Calculations on lithium hexahydridoplatinate(IV) (Li2PtH6) [Fm-3m, no. 225] with vdW-DF-C09 yield a V/N of 8.1 Å3/atom.
With SOGGA11, we obtain for Pb5Sn2Se7 [Immm, no. 71] (Immm order with 48% unlike pairs) a formation energy per atom of -0.48 eV/atom.
Calculations on Au7Ni2 [P-31m, no. 162] with OFR2 (remark: doubtful: it includes the strain energy of another functional's geometry) yield a formation energy per atom of 0.09 eV/atom.
With PET-OMAD-S (machine-learned potential), we obtain for LaZnAl2Si [I4mm, no. 107] a single-crystal elastic constant C44 of 34.80 GPa, a νH of 0.322, a longitudinal wave velocity of the polycrystalline aggregate of 4.944 km s⁻¹, a transverse wave speed cT in a polycrystalline solid of 2.536 km s⁻¹ and a Debye temperature from elastic constants of 318.4 K.
Calculations on UIr2Ge2 [I4/mmm] (+2% biaxial strain in the (001) plane) with PBEsol (remark: not the ground state) yield a wavenumber of the lowest-lying optical phonon at the Brillouin zone centre (negative if imaginary) of 86.60 cm⁻¹.
With r²SCAN, we obtain for MgZrCoRh [P-42m] a formation energy per atom of -0.41 eV/atom.
Calculations on V2Sn3SSe9 [P3m1, no. 156] (on the lattice of Ta2Sn3SSe9) with r²SCAN+rVV10 yield a net spin moment of 0.14 Bohr magnetons per atom.
With HSE06, we obtain for Ag2CdZn3Ga2S8 [P1, no. 1] (at 6 GPa) a cell parameter a of 6.298 Å, a unit-cell parameter b of 6.532 Å, a cell length c of 7.759 Å, a mass density of 4.787 g/cm³, a mean NN distance of 2.292 Å and a smallest first-neighbour distance of silver of 2.452 Å.
Calculations on Bi5GeS5 [C2/m, no. 12] with WC yield a density of states N(E) averaged over approximately EF ± 0.4 eV of 0.378 states/eV per atom.
With PBEsol, we obtain for BaPbSn2O6 [Amm2] (-0.5% biaxial strain in the (001) plane) a calculated bandgap energy of 1.27 eV.
With r²SCAN+D3(BJ), we obtain for Bi2Y2Te3S3 [Pm, no. 6] an electron effective mass of 0.42 m0.
With r²SCANh, we obtain for LiIrSe2 [P-3m1] (at 4 GPa) a calculated bandgap energy of 1.49 eV.